1. RbCuO2 (space group C2/c), (100) surface, 15.9 Å film: DFT-PBEsol calculated band gap Eg 0.3 eV
2. La3RhAl3Sn2 (space group P-62m), (10-10) facet, 12.9 Å film: PBEsol+DMFT long-time d-shell moment in the paramagnet (maximum over sites) 0.032 Bohr magnetons, maximum equal-time d-shell moment 1.197 Bohr magnetons, quasi-particle mass in units of the bare band mass 1.011
3. CaAs2 (space group P21/m), (010) facet, 9.4 Å film: DFT-PBEsol vacuum work function 4.0 eV
4. SrLaIr (space group P3m1), Y replacing La (Y_La), 1 in 9: HSEsol electronic DOS in a window of about ±0.4 eV centered on the Fermi energy 0.395 states/eV per atom
5. Y6GaAs2 (space group P-62m): PET-MAD-S 1.6 (machine-learned potential) (remark: doubtful: the cell is unstable against strain in DFT) bulk modulus B 63 GPa
6. AgCu7 (space group P2/m), Li replacing Cu (Li_Cu) (site 5 of 5), 1 in 28: r2SCAN+D3(BJ)-ATM electronic DOS in a window of about ±0.4 eV centered on the Fermi energy 0.279 states/eV per atom
7. manganese diantimonide (space group Pa-3), (111) facet, 3.7 Å film: CHGNet 0.3.0 (machine-learned potential) specific surface energy 0.4 J/m^2
8. Ruddlesden–Popper Sr3Ti2O7, Co replacing Ti (Co_Ti), 1 in 4: DFT (LDA) (remark: doubtful: it includes the strain energy of another functional's geometry) substitution energy 7.4 eV